fluorinated monoclinic HfO2(001), with 7.6 bridging F per nm², O atom (bonded to H and C; donating an H bond to O) of intact adsorbed acetylacetone (enol), coverage 0.95 per nm² | r²SCAN ΔSCF on r²SCAN+rVV10 geometries (remark: not checked against measurements; one of several forms of this termination; the surface is metastable, as it has a lower form) | ΔBE of O 1s with respect to O bonded to H and C in isolated gas-phase acetylacetone 0.93 eV | initial-state part of the O 1s shift (relative to O bonded to H and C in gaseous Hacac) 1.94 eV | final-state (screening) part of the O 1s shift (relative to O bonded to H and C in gaseous Hacac) -1.01 eV
hydroxylated α-Al2O3(0001), with 15.3 bridging OH per nm², O atom (in CH3AlClO3; bonded to 2 O) of the adsorbed product of the step O-AlMeCl* + O3 → O-AlCl(CH2-OOOH)* (earlier: AlMe2Cl monomer binds at O-H and loses Me as CH4), coverage 0.73 per nm² | r²SCAN ΔSCF on r²SCAN+rVV10 geometries (remark: not checked against measurements; the product may have lower forms; less sure, as electrons probably drifted into a level that the hole pulls down) | O 1s binding energy shift referenced to O bonded to 2 O in the free O3 molecule -8.36 eV | final-state part of the O 1s core-level shift relative to O bonded to 2 O in gas-phase O3 -2.17 eV
amorphous multicomponent oxide with In, Ga and Zn cations in a mole ratio of 10:1:1, O atom (of those within 4 Å) whose 1s level changes most at an O vacancy holding one H (charge +1) | LAK ΔSCF on r²SCAN geometries (remark: not checked against measurements; a learned potential made the glass; without the cell's charged background, about 0.2 eV higher per unit of positive charge; some sites aren't minima in HSE06) | O 1s BE shift vs. the defect-free film's O mean (average of 21 sites) 0.25 eV | XPS binding-energy shift of O 1s from the oxygen average in the defect-free film (lowest value among 21 sites) -0.46 eV | O 1s chemical shift with respect to the average O 1s binding energy in the defect-free film, highest of 21 sites 0.88 eV | mean shift in O 1s core-electron binding energy (ΔCEBE) across the 7 sites whose first coordination shell is 3 In, measured from the O average in the defect-free film 0.01 eV | mean shift in O 1s core-electron binding energy (ΔCEBE) across the 4 sites whose first coordination shell is 4 In, measured from the O average in the defect-free film 0.19 eV
a-ZrO2-coated a-Al2O3, O atom (bonded to 3 Al at 1.76 to 1.90 Å; 2.6 Å from the defect's centre; 3.0 Å into the amorphous Al2O3 from the interface) at interstitial H (charge -1; 3.1 Å into the amorphous Al2O3 from the interface) in a stack | HSE06 ΔSCF (remark: atoms' shifts narrowly missed their lab check; one small model of the interface; includes a wider rearrangement of the stack; includes this model's interface dipole) | EB − ⟨EB⟩ for O 1s (average taken inside the amorphous ZrO2 without the defect) 0.66 eV